Computed values

We ran HSE06 on Cd on Ga's site next to Mn on Ga's site in wurtzite GaN in P63mc (charge 0, spin 3/2, about Cs symmetry, nucleus: Ga with 4 N at 1.94 to 1.97 Å, 3.17 Å from the atom with the most spin, mean of 2 alike) (remark: the isotropic part lacks core polarization) and found that its smallest-magnitude principal value of the ⁶⁹Ga hyperfine tensor is 12.2 MHz, its ⁶⁹Ga A-tensor eigenvalue of intermediate magnitude is 12.7 MHz and its gallium-69 hyperfine parameter along the principal axis of strongest coupling is 14.7 MHz.
We ran HSE06 on Zn_Ga-Mg_Ga in monoclinic gallium sesquioxide (charge 0, spin 1, on the Ga site with 4 O at a mean 1.84 Å and the Ga site with 6 O at a mean 2.00 Å, about C1 symmetry, nucleus: Ga with 4 O at 1.81 to 1.90 Å, 4.81 Å from the atom with the most spin) (remark: the ground state is unsure; the isotropic part lacks core polarization) and found that its smallest-magnitude principal value of the ⁶⁹Ga hyperfine tensor is -32.8 MHz, its ⁶⁹Ga A-tensor eigenvalue of intermediate magnitude is -33.7 MHz and its gallium-69 hyperfine parameter along the principal axis of strongest coupling is -34.6 MHz.